Calculated properties

Calculations on Ba6SbS2Cl3 (C2/m) with r2SCAN+rVV10 yield an E_form of -2.21 eV per atom.